DFT results

1. Si-C bond breaking by F⁻ in the water-solvated Si(CH$_3$)$_2$(OH)-CH$_3$ cluster model of a low-dielectric-constant organosilicate, with 3 extra water molecules treated explicitly, 1 mol L⁻¹ etchant, direct pathway involving no adduct: ωB97M-V/SMD//B3LYP-D4 (remark: this method missed its lab check) gas-phase electronic energy term in the Gibbs free energy barrier ΔG‡ at 25 °C 50.0 kJ/mol, implicit solvation contribution to the free energy barrier at 25 °C 71.7 kJ/mol, zero-point energy contribution to the Gibbs free energy of activation at 25 °C -2.4 kJ/mol, thermal enthalpy contribution to the Gibbs free energy of activation at 25 °C 0.2 kJ/mol, −TΔS contribution to ΔG‡ at 25 °C 51.9 kJ/mol
2. gas-phase dissociative electron attachment e⁻ + BMe2(NHtBu) → BMe2⁻ + NHtBu: ωB97M-V//ωB97X-D3(BJ) (remark: not checked against measurements) thermodynamic threshold energy at 0 K 5.51 eV
3. Ge-doped antipolar orthorhombic Pbca ZrO$_2$ with 6.25% of the cation sites occupied by Ge, coherent with the (111) plane of the polar phase at +1% biaxial strain, in its own most stable orientation, one SQS supercell (Zr$_{30}$Ge$_2$O$_{64}$): PBEsol (remark: not checked against measurements) film energy relative to the polar orthorhombic phase (Pca2_1) film 29.6 meV per formula unit
4. wurtzite AlN with Ga on 8.33% of the cation sites and Y on 8.33% of the cation sites, stress-free, one quasi-random Al40Ga4Y4N48 cell: r2SCAN+rVV10 mean Al charge state from Bader partitioning, positive for electron loss 2.50 e, mean Ga charge state from Bader partitioning, positive for electron loss 1.64 e, mean Y charge state from Bader partitioning, positive for electron loss 1.95 e, mean N charge state from Bader partitioning, positive for electron loss -2.38 e
5. AlCl adsorbed on the Al-terminated Al$_3$Ta(110) surface: optB88-vdW//rev-vdW-DF2 (remark: the same calculation in rev-vdW-DF2 missed its lab check; some starts fell apart, so it may be short-lived) E$_{ads}$ (negative if bound) -1.41 eV, formation energy, ΔE$_{form}$, using solid Al, HCl gas and H$_2$ gas as references -1.21 eV
6. hydroxylated m-ZrO$_2$($\bar{1}$11), bridging OH coverage 4.5 nm⁻², reaction BuSH → SBu* + H* (by S-H scission; BuSH = butanethiol), in-plane cell area 1.33 nm²: rev-vdW-DF2//r2SCAN+rVV10 (remark: not checked against measurements) reaction energy from the separated reactants to the adsorbed products, with the surface annealed -1.16 eV
7. amorphous SiO$_2$ surface bearing 4.1 OH groups per nm², reaction [C4H7O2]* + Ru(tmm)(CO)3 → [C4H7O2]Ru(tmm)(CO)2* + CO (Ru(tmm)(CO)3 = tricarbonyl(trimethylenemethane)ruthenium) at a full inhibitor layer of butanoic acid (bound by nPrCOOH + OH* → C4H7O2* + H2O; 3.4 per nm²), in-plane cell area 1.45 nm²: HSE06-D3(BJ)//r2SCAN+rVV10 (remark: not checked against measurements; an unconfirmed saddle; one patch of a glass that a learned potential made; the slab has a lower form) ΔE‡ relative to the separated reactants 1.32 eV, E$_{TS}$ − E$_{IS}$, with the adsorbed state as initial state (IS) 2.01 eV
8. thermal ALD of NiSi2 on Si-terminated NiSi2(111) from Ni(tmeda)Cl2, then Si2Cl6, then H2, doses: 10 Pa for 2 s then 100 Pa for 10 s then 100 Pa for 10 s, with 5 s purges, tmeda: tetramethylethylenediamine: a mean-field microkinetic model on optB88-vdW//rev-vdW-DF2 (worse than guessing on published processes) (remark: this model missed its lab check; growth from the precursor alone may be false; the model has no sink for the precursor's carbon, so any that stays limits growth; some by-products' volatility is assumed; saturation is unsure, as dense layers rebuild the surface; no growth of NiSi2; that may be false, as this functional puts deposition too far uphill) net number of Ni atoms deposited per unit area per cycle at 100 °C 0.00 atoms/nm², net number of Si atoms deposited per unit area per cycle at 100 °C 0.00 atoms/nm², net number of Ni atoms deposited per unit area per cycle at 200 °C 0.00 atoms/nm², net number of Si atoms deposited per unit area per cycle at 200 °C 0.00 atoms/nm²
9. (0001) face of beta-Si$_3$N$_4$ bearing 6.0 NH$_2$ and 6.0 NH species per square nanometre, C atom (in C5H5Ru; bonded to H, 2 C and Ru; one of 5 alike) of the adsorbed product of the step N-H* + RuCp2 → N-Ru(C5H5)* + CpH, θ = 0.67 nm⁻²: r2SCAN ΔSCF on r2SCAN+rVV10 geometries (remark: its lab check passed, but had no case like this; the product may have lower forms) C 1s BE (vs. E$_{vac}$ of the adsorbate-free surface, one-point calibration to experiment) 288.94 eV
10. ZnInGaO$_4$ [R3m], substitutional B on the Ga site: HSE06 zero-phonon transition energy for electron capture by the q = +1 defect 1.99 eV, lattice relaxation energy for electron capture by the +1 charge state 1.11 eV, avg. phonon energy (e⁻ capture at q = +1) 46 meV, lower limit on the Huang–Rhys factor for electron capture by a center of charge +1 24.0, classical barrier for nonradiative electron capture in the +1 charge state 0.18 eV, emission maximum assuming radiative electron capture by a center of charge +1 0.88 eV
11. cristobalite-like GeSe$_2$ [I$\bar{4}$2d], substitutional F on the Se site: HSE06 (remark: a charge may not be stable; this method missed its lab check on levels) zero-phonon transition energy for electron capture by the q = 0 defect 1.23 eV, lattice relaxation energy for electron capture by the 0 charge state 0.64 eV, avg. phonon energy (e⁻ capture at q = 0) 25 meV, lower limit on the Huang–Rhys factor for electron capture by a center of charge 0 25.3, classical barrier for nonradiative electron capture in the 0 charge state 0.14 eV, emission maximum assuming radiative electron capture by a center of charge 0 0.60 eV
12. HfO$_2$($\bar{1}$11) (monoclinic, clean surface), Si atom (in C3H9Si; bonded to 3 C, and to O of the surface) of the adsorbed product of the step SiMe3(NMe2) → SiMe3* + NMe2*, θ = 0.76 nm⁻²: HSE06 ΔSCF on r2SCAN+rVV10 geometries (remark: not checked against measurements; the product may have lower forms) Si 2p3/2 core-level shift relative to Si bonded to N and 3 C in gas-phase SiMe3(NMe2) 0.23 eV
13. reaction MoCpCl* → Mo(Cp)* + Cl* on Mo(110): r2SCAN+rVV10//rev-vdW-DF2 (remark: this method puts whole depositions too far uphill) energy change of the surface reaction, each species adsorbed on its own 0.05 eV
14. SiO2 on the polar faces of 4H-SiC, O atom (bonded to 2 Si at 1.67 to 1.68 Å with an angle of 120°; 5.9 Å from the defect's centre; 1.0 Å into the amorphous SiO2 from the interface at the Si face (0001) of 4H-SiC) at interstitial H (charge -1; 4.7 Å into the amorphous SiO2 from the interface at the C face (000-1) of 4H-SiC) in a stack: HSE06 ΔSCF (remark: atoms' shifts narrowly missed their lab check; one small model of the interface) O 1s chemical shift from the average binding energy in the bulk-like region of the amorphous SiO$_2$ in the absence of the defect -0.96 eV
15. anatase TiO2 [I41/amd], interstitial F: r2SCAN d$_{NN}$(F–Ti) at q = -1 2.05 Å
16. protonolysis reaction Rh(CH$_2$CHCH$_2$)(CO)$_2$(g) + N$_2$H$_4$(g) → Rh(NH$_2$NH)(CO)$_2$(g) + CH$_3$CHCH$_2$(g): PW6B95-D3(BJ)//ωB97X-D3(BJ) (remark: the same calculation in ωB97M-V missed its lab check on transition metals' reaction enthalpies) Δ$_r$H(298 K) 19.5 kJ/mol